r2SCAN meta-GGA run on Nb2Rh2InSb (I-42d) finished: largest thickness-shear coupling k² = 3.6 %, largest effective transverse piezoelectric coefficient of a clamped film = 1.04 C/m², energy-harvesting figure of merit FOM_max = 3.7 GPa